With r2SCAN with spin-orbit coupling, we obtain for SnBe$_2$SiAs$_4$ in I$\bar{4}$ a r2SCAN k-linear spin-splitting coefficient at the CBM of 0.09 eV Å, a proportion of Rashba-type spin texture at the CB edge calculated with r²SCAN of 0.00 %, a uniaxial spin fraction at the CB edge (r2SCAN) of 50 %, a r2SCAN overall share of conduction-band-edge spins along a single axis of 50 % and a valley splitting energy at the top of the valence band with the r2SCAN meta-GGA of 0.000 meV.

Calculations on Ti$_2$Y$_2$O$_5$S$_2$ in I4/mmm with r2SCAN with spin-orbit coupling yield a r2SCAN k-linear spin-splitting coefficient at the CBM of 0.00 eV Å, a proportion of Rashba-type spin texture at the CB edge calculated with r²SCAN of 0.00 % and a valley splitting energy at the top of the valence band with the r2SCAN meta-GGA of 0.000 meV.